| crystal | system | method | remark | ETS − EIS, with the reactants adsorbed separately as the initial state [eV] |
|---|---|---|---|---|
| (CH3)2NNH2* + O* -> CH3N(CH2)NH2* + OH* on Ru (0001) | - | RPBE//rev-vdW-DF2 | - | 1.53 |
| surface step MoOCl4* + Zn* → MoOCl3* + ZnCl* on an Mo(110) slab carrying 14.3 preadsorbed Zn atoms per nm² | lateral cell area: 1.12 nm² | rev-vdW-DF2 | this method missed its lab check on clean surfaces' barriers; the barrier may be too low, as DFT didn't follow the whole path; DFT didn't follow the whole path | 0.17 |